First-principles data

- Mo3ReSSe7 [Pm, #6]: optB88-vdW (remark: doubtful: it includes the strain energy of another functional's geometry) ΔH_f -0.59 eV atom⁻¹